Calculated properties

1. gaseous BMe(tBu), name: (tert-butyl)(methyl)boron: ωB97M-V//ωB97X-D3(BJ) (remark: not checked against measurements) adiabatic electron affinity 0.14 eV